Computed values

Task: estimate the optB88-vdW//rev-vdW-DF2 result for Rh(acac)(CO)2* → Rh(CO)2* + acac* on Rh(100) (acac: acetylacetonate) (remark: the same calculation in rev-vdW-DF2 missed its lab check).
Answer: activation barrier relative to the adsorbed reactant 0.96 eV and transition-state energy relative to the gas-phase reactant -3.04 eV